First-principles data

Formula; Symmetry; Method; Result
orthorhombic Y6Mg5Ag; Cmmm; r²SCAN; "mean Bader basin volume (Y) 22.5 Å³; mean Bader basin volume (Mg) 30.1 Å³; mean Bader basin volume (Ag) 38.7 Å³"
orthorhombic La3Au4Zn2; Amm2; r²SCAN; "width of hyperbolic range 0.00 eV; mean interband ε2 from 800 to 2500 nm 37"